At the PBEsol level, tetragonal In2AsN (P4/mmm) shows an E_mix (ref. InN and InAs, both Fm-3m) of 433.5 meV per atom.

According to PET-OMAD-S (machine-learned potential), cubic In4As3N (Pm-3m) (remark: doubtful: the cell and its end members may not have kept one structure) has an E_mix (ref. InN and InAs, both Fm-3m) of 283.3 meV per atom.